First-principles data

* Mg2Ga2S5 (space group P-3m1): B1WC calculated widest gap near the Fermi level 2.398 eV, calculated gap between filled and empty levels 2.398 eV